{"formula": "Al1 Li1 S2", "sg": "P3m1, no. 156", "case": "+1.5% biaxial strain in the (0001) plane", "xc": "PBEsol", "theoretical band gap [eV]": 1.41}